Simulation summary

formula & symmetry & system & method & result \\
\hline
TiRuGe$_{2}$O$_{8}$ & Imm2, orthorhombic & - & SevenNet-0 (machine-learned potential) & bulk modulus B$_{0}$ 199 GPa \\
manganese monosulfide & R$\bar{3}$m, rhombohedral & Fe replacing Mn (Fe$_{Mn}$), 1 of 14 replaced & PBE & cell parameter a 3.628 Å; cell parameter along the c axis 8.824 Å; ⟨d⟩ from the doped site to its 6 NNs 2.523 Å; change in cell volume per atom -0.919 % \\
Cr$_{3}$Te$_{2}$Se & P$\bar{6}$m2, hexagonal & (11$\bar{2}$0) facet, 3.8 Å slab & PBEsol & mean nearest-neighbor separation 2.590 Å; slab thickness d between the centres of the outermost atoms 2.557 Å; shortest interatomic contact 2.478 Å \\
1T-titanium(IV) sulfide & - & at a (0001) biaxial strain of +1% & r2SCAN+rVV10 & computed highest occupied to lowest unoccupied eigenvalue gap 0.064 eV \\